DFT results

Task: estimate the LDA result for the neutral V_As defect in Al3AsSb2 (I-4m2, tetragonal) (54-atom cell, from the pure elements) (remark: doubtful: it includes the strain energy of another functional's geometry).
Answer: formation energy E_f 3.9 eV

Q: What does r²SCAN+D3(BJ)-ATM give for the neutral V_Ge defect (site 2 of 3) in ScGe2 (scandium germanide) (C2/c, monoclinic) (48-atom cell, Ge-rich) (remark: doubtful: it includes the strain energy of another functional's geometry)?
A: The formation energy E_f is 1.4 eV.

Q: What does AM05 give for a neutral Ge vacancy (site 2 of 3) in SnGeSe2 (P3m1) (36-atom cell, from the pure elements) (remark: doubtful: it includes the strain energy of another functional's geometry)?
A: The formation energy E_f is 0.5 eV.

Task: estimate the PBEsol result for a neutral Zr interstitial in ZrIrIn5 (P4/mmm) (28-atom cell, from the pure elements).
Answer: formation energy E_f 0.9 eV

Q: What does HSE06 give for the neutral Pt_Ga defect (site 1 of 3) in Sr-Pt-Pd-Ga compound Sr2PtPd3Ga4 (P-4m2, tetragonal) (30-atom cell, from the pure elements) (remark: doubtful: it includes the strain energy of another functional's geometry)?
A: The formation energy E_f is 0.2 eV.

Task: estimate the r2SCAN result for a neutral Ru-on-Zr antisite (8-fold site) in Zr3Ru4Ga (R-3m) (32-atom cell, from the pure elements).
Answer: formation energy E_f 3.2 eV

Q: What does PET-OMAD-S (machine-learned potential) give for the neutral V_Sb defect in RhGaSb (rhodium gallium antimonide) (F-43m, cubic) (24-atom cell, from the pure elements)?
A: The formation energy E_f is 2.1 eV.

Task: estimate the r2SCAN result for the neutral V_Zn defect in a sheet of ZnIn2S4 (zinc indium sulfide) (28-atom cell, from the pure elements) (remark: doubtful: it includes the strain energy of another functional's geometry).
Answer: formation energy E_f 4.2 eV

Q: What does r²SCAN+D3(BJ) give for the neutral V_Ca defect (5-fold site) in Ca2CdAs2 (calcium cadmium arsenide) (Cmc21, orthorhombic) (30-atom cell, from the pure elements) (remark: doubtful: it includes the strain energy of another functional's geometry)?
A: The formation energy E_f is 4.8 eV.

Task: estimate the PET-OMat-S (machine-learned potential) result for the neutral Si_Fe defect (14-fold site) in Fe5Al2Si (iron aluminum silicide) (Fmmm, orthorhombic) (32-atom cell, from the pure elements).
Answer: formation energy E_f 0.8 eV

Task: estimate the r2SCAN result for the neutral O_i defect in Mg-In compound Mg7In2 (P-31m, trigonal) (27-atom cell, In-rich).
Answer: formation energy E_f -4.9 eV

Q: What does r2SCAN give for the neutral V_Zr defect (site 2 of 2) in AlZr4C2Sb (P-6m2, hexagonal) (32-atom cell, from the pure elements)?
A: The formation energy E_f is 5.5 eV.